Calculated properties

We ran LAK + Landauer transport on Ru substituting for Ni at the Σ9 (221)[1-10] symmetric tilt grain boundary in CsCl-type NiAl (4.06 solute atoms per nm²) (remark: the same calculation in r2SCAN missed its lab check on pure metals' clean boundaries; a lower structure may exist; the solute hardly binds there; the solute's site lies off the boundary plane; may not be converged) and found that its specific resistance added to the clean boundary's is 0.020 fΩ m², its specific resistance is 1.20 fΩ m², its mean electron reflection probability is 55.9 % and its Landauer conductance per area is 0.4659 ×10¹⁵ S/m².
We ran r²SCAN + Landauer transport on Mn at the Σ9 symmetric tilt GB in fcc Rh with boundary plane (221) and tilt axis [1-10] (on Rh sites, solute coverage 2.31 atoms/nm²) (remark: this method missed its lab check on pure metals' clean boundaries; what a magnetic solute adds depends strongly on the functional; may not be converged) and found that its specific resistance added to the clean boundary's is 0.093 fΩ m², its specific resistance is 0.497 fΩ m², its mean electron reflection probability is 52.9 % and its Landauer conductance per area is 1.064 ×10¹⁵ S/m².
When interstitial B at the (111) twin boundary in MnP-type NiSi (2.63 solute atoms per nm²) is calculated with LAK + Landauer transport (remark: the same calculation in r2SCAN missed its lab check on pure metals' clean boundaries; may not be converged), the specific resistance added to the clean boundary's is 0.040 fΩ m², the specific resistance is 1.66 fΩ m², the mean electron reflection probability is 50.3 % and the Landauer conductance per area is 0.3022 ×10¹⁵ S/m².
We ran LAK + Landauer transport on oxygen at the Σ3 (111) coherent twin boundary with a [1-10] tilt axis in fcc iridium (on Ir sites, solute coverage 3.12 atoms/nm²) (remark: the same calculation in r2SCAN missed its lab check on pure metals' clean boundaries; may not be converged) and found that its specific resistance added to the clean boundary's is 0.307 fΩ m², its specific resistance is 0.406 fΩ m², its mean electron reflection probability is 43.0 % and its Landauer conductance per area is 1.058 ×10¹⁵ S/m².
When C in bcc W (at the Σ3 (110) twist GB) (interstitial occupancy, solute areal density of 2.35×10¹⁴ cm⁻²) is calculated with PBEsol + SOC + Landauer transport (remark: the same calculation in r2SCAN missed its lab check on pure metals' clean boundaries; the functionals differ widely on the added resistance; may not be converged), the specific resistance added to the clean boundary's is -0.12 fΩ m², the specific resistance is 1.53 fΩ m², the mean electron reflection probability is 53.4 % and the Landauer conductance per area is 0.3497 ×10¹⁵ S/m².
We ran PBEsol + Landauer transport on interstitial S at the 52.2° Σ75 asymmetric GB in bcc Mo with (3 -4 0)/(2 -11 10) planes (position 49 in the MLIP stability order of 93 sites (most stable = 1), coverage of 0.67 solute atoms per nm²) (remark: the same calculation in r2SCAN missed its lab check on pure metals' clean boundaries) and found that its specific resistance added to the clean boundary's is 0.042 fΩ m², its specific resistance is 0.948 fΩ m², its mean electron reflection probability (incident from the (3 -4 0) grain) is 53.9 %, its mean electron reflection probability (incident from the (2 -11 10) grain) is 53.2 % and its Landauer conductance per area is 0.5647 ×10¹⁵ S/m².
We ran LAK + Landauer transport on the hcp-Ru Σ7 (0001) twist GB with Ag at the boundary (on Ru sites, solute coverage 2.26 atoms/nm²) (remark: the same calculation in r2SCAN missed its lab check on pure metals' clean boundaries; the solute changed the boundary's structure; may not be converged) and found that its specific resistance added to the clean boundary's is 0.049 fΩ m², its specific resistance is 0.683 fΩ m², its mean electron reflection probability is 53.6 % and its Landauer conductance per area is 0.7856 ×10¹⁵ S/m².